According to DFT-r2SCAN, Sr<sub>3</sub>Si<sub>5</sub> [P-62m] has a formation energy of -0.45 eV per atom.

At the optB88-vdW level, Sc<sub>2</sub>Rh<sub>3</sub>In<sub>2</sub> [R-3m] (remark: doubtful: it includes the strain energy of another functional's geometry) shows a formation energy of -0.75 eV per atom.

According to DFT-r2SCAN, PdCuAl<sub>2</sub> [Fm-3m] has a formation energy of -0.57 eV per atom.

At the PET-OMAD-S (machine-learned potential) level, LaGa<sub>6</sub>AlN<sub>8</sub> [P-42m] shows a formation energy of -0.66 eV per atom.

According to DFT (LDA), In3PAsSb [Cm] has a formation energy of -0.14 eV per atom.

According to DFT-HSE06, Al<sub>3</sub>Zn<sub>2</sub>Sn [P4/mmm] has a formation energy of 0.14 eV per atom.

According to PBEsol+D3, MgCdHg<sub>2</sub>Te<sub>4</sub> [Cm] (remark: doubtful: it includes the strain energy of another functional's geometry) has a formation energy of -0.31 eV per atom.

At the mBEEF level, L21 TiMn<sub>2</sub>Si (remark: doubtful) shows a formation energy of -0.36 eV per atom.

At the r2SCAN+rVV10 level, HgCd<sub>4</sub>S<sub>2</sub>Te<sub>3</sub> [R3m] (remark: doubtful: it includes the strain energy of another functional's geometry) shows a formation energy of -0.52 eV per atom.

According to optB88-vdW, AuAlSe<sub>2</sub> [R-3m] (remark: doubtful: it includes the strain energy of another functional's geometry) has a formation energy of -0.55 eV per atom.

At the DFT-r2SCAN level, Hg4MgS5 [R-3m] shows a formation energy of -0.37 eV per atom.

According to DFT-PBEsol, Zr<sub>4</sub>AuCu [I422] has a formation energy of -0.27 eV per atom.